Computed values

* La₆TeS₁₂ (R-3, No. 148): PET-OMat-S (machine-learned potential) stiffness matrix element C44 14.16 GPa, VRH Poisson's ratio 0.372, longitudinal sound speed in the polycrystalline material 4.149 km/s, transverse sound velocity vt of the polycrystalline aggregate 1.872 km/s, Debye temperature ΘD from the average sound velocity 208.5 K
* HfSnSe2Te2 (C2/m), +1% biaxial strain in the (100) plane: r²SCAN+D3(BJ) (remark: doubtful: it relaxed to a cell whose proportions differ from the given one's by over 8%) calculated band gap 0.0 eV
* TiAuAgCs₂S₄ (C222, No. 21), at a pressure of 0.5 GPa: MS-PBEl atomic volume 28 Å^3/atom
* HgAgNaGeSSe₃ (P1, No. 1), (010) plane strained biaxially by +2%, remaining dimensions unchanged: HSE06 hybrid DFT calculated band gap 1.1 eV
* strontium calcium zirconium oxide (SrCaZr₂O₆) (Imm2, No. 44), with the lattice vectors of SrCaTi₂O₆: DFT (PBEsol) (remark: without LO-TO splitting) highest-frequency Γ mode without LO–TO splitting 932 cm^-1
* Mg2ZrS4 (C2/m): DFT (PBEsol) calculated band gap 1.2 eV
* NbRh3Ga2 (P4/mmm): HSE03 electronic DOS in a window of about ±0.2 eV centered on the Fermi energy 0.278 states/eV per atom
* cadmium nitride (CdN₆) (C2, No. 5): r2SCAN meta-GGA shortest N–neighbor distance in the first coordination shell 1.144 angstrom, first-shell N bond distance (max.) 1.200 angstrom
* cesium hexabromotungstate(V) (R-3m, No. 166), (0001) in-plane biaxial strain of +4.5%: DFT-LDA lowest zone-center optical phonon frequency (negative if imaginary) -29.49 cm^-1
* copper mercury gallium sulfide (CuHg₂GaS₄) (I-4, No. 82): DFT-LDA (remark: without LO-TO splitting) highest-frequency Γ mode without LO–TO splitting 352 cm^-1
* Sr₄SeS₃ (Pm-3m, No. 221): r2SCAN meta-GGA formation energy from the elements -2.4 eV atom⁻¹
* SbAsO₄ (I4₁/a, No. 88): PET-OMAD-S (machine-learned potential) (remark: without LO-TO splitting) highest-frequency Γ mode without LO–TO splitting 739 cm^-1
* magnesium tin zinc oxide (Mg₂SnZnO₄) (Pmm2, No. 25): r²SCAN+D3(BJ) calculated minimum direct energy gap 1.870 eV
* Ta-Ru-Co-Zn compound TaRuCoZn (F-43m, No. 216): HISS (remark: doubtful) calculated band gap 0.5 eV
* AgNCO (Cmcm), +1.6% biaxial strain in the (010) plane, other dimensions held: r²SCAN+D3(BJ) mean nearest-neighbour distance 1.434 angstrom, shortest N–neighbor distance in the first coordination shell 1.177 angstrom, first-shell N bond distance (max.) 1.229 angstrom
* Co-Ni-In compound CoNiIn₂ (P4/mmm, No. 123): DFT-LDA magnetic moment per atom 0.2 μB/atom